formula  symmetry  system  method  surface energy σ [J m-2]
CaNb2O4  Pbcm  (102) surface, ending in 2 Nb over Ca  r2SCAN  1.82
orthorhombic RbBaPS₄  Pnma, No. 62  (100) surface plane, RbS₂-terminated, with Ba beneath  r2SCAN+rVV10  0.35
Dy3InS6  Pnnm  (010) surface, ending in Dy over S and S  r2SCAN  0.94
monoclinic Ni(BF₄)F  C2/c, No. 15  (100) surface plane, F-terminated, with NiBF₃ beneath  r2SCAN+U  0.36
cubic La2O3  Ia-3  (201) surface, ending in La over La and 2 O  r2SCAN  1.21
orthorhombic Y₂Pt  Pnma, No. 62  (001) surface plane, Y-terminated, with Pt beneath  r2SCAN  1.03
Heusler Rh₂MnAl  -  (111) surface plane, terminated by a half layer of Mn, with Rh beneath  r2SCAN  2.45
tetragonal EuSi₂ (europium disilicide)  I4₁/amd, No. 141  (112) surface plane, Si-terminated, with Eu beneath  r2SCAN  0.79